Calculated properties

Crystal, Symmetry, expt., Method, Result
FeIr₃, "Pmmm, orthorhombic", "FeIr3 (chengdeite, Pm-3m): density 19.3 g/cm³ (X-ray density)", r2SCAN meta-GGA, modulus of elasticity in shear 156 GPa; Young modulus 399 GPa; Poisson ratio 0.28; volumetric mass density 19.1 g/cm³; incompressibility K 306 GPa; universal anisotropy factor AU 0.56
Pd₃Pt, "I4/mmm, tetragonal", -, r2SCAN meta-GGA, magnetization 0.35 T; Fermi-level spin polarization -56 %
Pb₂HgO₂Br₂, "C2/m, monoclinic", -, r²SCAN+rVV10, conduction-band density-of-states effective mass 0.86 mₑ; CB effective density of states at 300 K 2e+19 cm⁻³; energy separation to the next conduction band 0.71 eV; mh* 0.99 mₑ; valence-band density-of-states effective mass 0.96 mₑ; valence band effective density of states Nv at 300 K 2.3e+19 cm⁻³
BaNi6As2, P4/mmm, -, r2SCAN meta-GGA, reflectance at 450 nm 45 %; reflectance at 550 nm 55 %; reflectance at 633 nm 61 %; reflectance at 650 nm 61 %